Calculated properties

[RPBE] F diffusion along the (10-12)[1-210] symmetric tilt grain boundary in hcp Ru (remark: the same calculation in r2SCAN missed its lab check): vacancy-mediated migration barrier of substitutional F on Ru sites along [1-210], as an F–vacancy pair = 1.99 eV, vacancy-mediated migration barrier of substitutional F on Ru sites along [10-1-1], as an F–vacancy pair = 2.60 eV, activation energy for migration of interstitial F along [1-210] = 0.54 eV, activation energy for migration of interstitial F along [10-1-1] = 2.54 eV